DFT results

Calculations on the recoil ejection of F from the surface of AlN(0001), with three F for every four top Al atoms (kick along the outward normal to the F atom, which has 1 F-Al bond to the surface and is outermost, 1.00 nm² cell at 0 K) with r²SCAN molecular dynamics (remark: not checked against measurements; the fragment may still share charge with the slab where its flight was stopped) yield an outward kinetic energy left to the F once it has escaped (estimated after a recoil of 8.022 eV) of 0.41 eV.

With r²SCAN molecular dynamics, we obtain for the recoil ejection of F from the surface of fluorinated wurtzite ZnO(0001), with 5.6 bridging F per nm² (primary knock-on atom F, 0.01 Å deeper than the outermost atom, 3 F–Zn bonds to the slab, directed along the normal toward vacuum, 1.08 nm² cell, 0 K) (remark: not checked against measurements; the fragment may still share charge with the slab where its flight was stopped) an outward kinetic energy left to the F once it has escaped (estimated after a recoil of 5.553 eV) of 0.16 eV.

Calculations on the recoil ejection of F from the surface of hydroxylated monoclinic HfO2(-111) surface carrying 2.3 terminal and 2.3 bridging OH per nm², modified by 0.8 added HF per nm² (outward normal impulse on the fluorine atom, bound to 1 surface hafnium atom and recessed 0.16 Å from the highest atom, 1.31 nm² simulation cell at 0 K) with r²SCAN molecular dynamics (remark: not checked against measurements; it probably comes clear as an ion, and the cost of making it neutral is counted) yield an outward kinetic energy left to the F once it has escaped (estimated after a recoil of 8.036 eV) of 0.19 eV.

Calculations on the recoil ejection of F from the surface of aluminum (111) (clean starting surface, added fluorine coverage 21.8 nm⁻²) (topmost F, bonded to 2 Al atoms of the slab, initial velocity along the outward normal, 0.83 nm² supercell, T = 0 K) with r²SCAN molecular dynamics (remark: not checked against measurements) yield an outward kinetic energy left to the F once it has escaped (estimated after a recoil of 10.32 eV) of 0.62 eV and an outward kinetic energy left to the F once it has escaped (estimated after a recoil of 11.42 eV) of 1.76 eV.